Calculated properties

| Crystal | Space group | System | observed | Method | Remark | Calculated VBM–CBM gap [eV] |
|---|---|---|---|---|---|---|
| β-Li3PO4 | Pmn21 | - | Li3PO4 (γ, Pnma): band gap = 8.0 eV (single crystal) | PBEsol+D3(BJ) | - | 5.96 |
| CdCs2O6Se2 | R-3m | at the lattice parameters of Rb2CdSe2O6 | - | r2SCAN | - | 4.49 |
| copper zinc tin sulphide (Cu2ZnSnS4) | I-4 | - | - | PBE+rVV10L | doubtful: the gap is so narrow that the bands may be crossed or inverted | 0.04 |
| Zn7Se2Te5 | R3m | -0.8% biaxial strain in the (0001) plane | - | PBE | - | 0.52 |
| CdSiMoO6 | P312 | - | - | GW (G₀W₀@PBE) | - | 3.24 |
| ordered Ba0.5Ca0.5TiO3 | Fm-3m | - | - | PBE | - | 1.88 |
| ordered Mg0.4Zn0.6S | R3m | - | - | PBE | - | 2.34 |
| Mo2NbW | Pm | (001) biaxial strain, ε = -1.5% | - | PBE | - | 0.00 |
| ordered Mg0.5Zn0.5Te | P3m1 | (11-20) biaxial strain, ε = +3% | - | HSE06@PBE | - | 1.86 |
| Sb4Si3 | P63 | - | - | PBE | - | 0.00 |
| rutile titanium(IV) oxide | P42/mnm | - | band gap = 3.0 eV (rutile, direct) | PBE | - | 1.77 |
| LiBiO3 | R3c | - | LiBiO3 (Pccn): optical gap = 1.7 eV (diffuse reflectance) | HSE06@PBE | - | 1.75 |
| ordered InTe0.5Se0.25S0.25 | P3m1 | (0001) biaxial strain, ε = -1.5% | - | HSE06 | - | 0.81 |
| GeO3Sn | Amm2 | - | - | GW (G₀W₀@LDA) | - | 2.44 |
| SbSc3Te6 | - | sheet | - | PBEsol | - | 0.73 |
| In2LiPt | Fm-3m | - | - | rSCAN | - | 0.00 |